DFT results

Q: What does r2SCAN+rVV10 give for Hf2ZrSe3Te3 (space group #156) (remark: doubtful: it includes the strain energy of another functional's geometry)?
A: The energy of formation is -1.3 eV/atom.

Q: What does DFT-HSE06 give for HfSeI2 (space group #160)?
A: The mean electron mass is 1.79 m_e.